HSE06+BSE predicts that RhPS (P213) has a 50th-percentile optical transition energy of 4.024 eV.
DFT-PBEsol predicts that EuCdPb(11-20) (P63mc) (d_slab = 7.5 Å) has a specific surface energy of 0.79 J/m2.
DFT-r2SCAN gives the point defect As_P (site 2 of 7) in TaNbMo5P7 (P3m1) (substituted fraction x = 1/21) a cell parameter a of 3.263 angstrom, a cell length c of 22.62 angstrom, a mean dopant-site bond length (CN = 6) of 2.551 angstrom and a change in average atomic volume of 0.512 %.
optB88-vdW predicts that Pt12Pd3Ga (P4/mmm) has a DOS near E_F (about ±0.4 eV) of 1.264 states/eV per atom.